{"formula": "LuZrSi2 (lutetium zirconium silicide)", "sg": "No. 38", "xc": "r2SCAN", "cell volume per atom [A^3/atom]": 19}